Simulation summary

| Compound | Case | Theory | Remark | ¹⁷O C_Q [MHz] |
|---|---|---|---|---|
| amorphous InGaZnO4 | O atom (bonded to 1 In, 1 Ga and 2 Zn; 2.98 Å from the defect) at an O vacancy holding one H (charge +1; as H on metal; the missing O was bonded to 2 Ga and 1 Zn; nearest metals Ga at 1.8 Å, Zn at 2.0 Å, Ga at 2.8 Å, In at 2.9 Å and In at 3.4 Å) | LAK on r²SCAN geometries | such values missed their lab check; a learned potential made the glass; includes a lasting rearrangement of the glass | -3.25 |